compound  space group  theory  result
Mg2Mo3O8  P63mc  r2SCAN + SOC  valence spin splitting 3 meV; conduction spin splitting 0.00 meV
Al1 Po1 Si1  R-3m, rhombohedral  r2SCAN + SOC  valence spin splitting 0.00 meV; valence spin splitting coefficient α 0.00 eV Å; conduction spin splitting 0.00 meV; conduction spin splitting coefficient α 0.00 eV Å
H6 In1 Rb3  Cmc2_1, orthorhombic  r2SCAN + SOC  valence spin splitting 0.00 meV; conduction spin splitting 0.00 meV
Bi1 O6 Sc1 U1  P-31c, trigonal  r2SCAN + SOC  valence spin splitting 0.00 meV; valence spin splitting coefficient α 0.00 eV Å; conduction spin splitting 0.00 meV; conduction spin splitting coefficient α 0.00 eV Å